## Cs2LaBiTe4 (cesium lanthanum bismuth telluride) (P2/m, #10)
DFT-PBEsol results
lowest optical phonon at the zone centre (negative if imaginary): 28.91 cm⁻¹
mean electronic relative permittivity: 8.198
long-wavelength refractive index (mean over directions): 2.863